SrIrPt (Imma) / r2SCAN / shear modulus 66.8 GPa / Young's modulus 174 GPa / Poisson ratio 0.30 / density 13.6 g/cm³ / hydrostatic bulk modulus 147 GPa / universal anisotropy index 0.18
erbium monosulfide (Fm-3m, cubic) / r2SCAN / shear modulus 50.5 GPa / Young's modulus 131 GPa / Poisson ratio 0.30 / density 8.23 g/cm³ / hydrostatic bulk modulus 110 GPa / universal anisotropy index 3.5 [experiment: density = 8.38 g/cm³, bulk modulus = 101.5 GPa (isothermal, static compression)]
Ga4La3 (Immm, orthorhombic) / r2SCAN / shear modulus 34.1 GPa / Young's modulus 85.0 GPa / Poisson ratio 0.25 / density 6.27 g/cm³ / hydrostatic bulk modulus 55.6 GPa / universal anisotropy index 0.64
Na2ZrGe2O7 (P-1) / r2SCAN / shear modulus 37.6 GPa / Young's modulus 97.5 GPa / Poisson ratio 0.30 / density 4.06 g/cm³ / hydrostatic bulk modulus 78.9 GPa / universal anisotropy index 1.3
F7LaMn (P2_1/c, monoclinic) / r2SCAN+U / shear modulus 25.1 GPa / Young's modulus 63.0 GPa / Poisson ratio 0.25 / density 4.11 g/cm³ / hydrostatic bulk modulus 38.0 GPa / universal anisotropy index 3.6
Al3Mn (I4/mmm, tetragonal) / r2SCAN / shear modulus 64.9 GPa / Young's modulus 158 GPa / Poisson ratio 0.22 / density 3.85 g/cm³ / hydrostatic bulk modulus 92.3 GPa / universal anisotropy index 0.53 [experiment: Al3Mn (phase not stated): density = 3.896 g/cm³ (X-ray)]
skutterudite Co2Ge3Se3 / r2SCAN / shear modulus 79.6 GPa / Young's modulus 191 GPa / Poisson ratio 0.20 / density 6.67 g/cm³ / hydrostatic bulk modulus 106 GPa / universal anisotropy index 0.09 [experiment: CoGe1.5Se1.5 (alloy, cubic): density = 6.65 g/cm³ (X-ray density)]
CdGeIn2N4 (I-42m, tetragonal) / r2SCAN / shear modulus 63.3 GPa / Young's modulus 166 GPa / Poisson ratio 0.32 / density 6.83 g/cm³ / hydrostatic bulk modulus 150 GPa / universal anisotropy index 1.3